ZnO(10-10) [P6<sub>3</sub>mc]/AlGaN<sub>2</sub>(010) [Pmc2<sub>1</sub>] [wurtzite (10-10)] stack
functional: r²SCAN+rVV10
work of separation: 3.58 J/m²
shortest distance across: 1.92 Å
interface dipole: -0.0877 eV